formula & space group & functional & elastic stiffness C11 [GPa] & elastic stiffness C12 [GPa] & elastic stiffness C13 [GPa] & elastic stiffness C33 [GPa] & elastic stiffness C44 [GPa] & elastic stiffness C66 [GPa] \\
\hline
tetragonal iridium vanadium silicide Ir$_2$VSi & P4/mmm & r²SCAN & 542 & 91.9 & 144 & 464 & 143 & 109 \\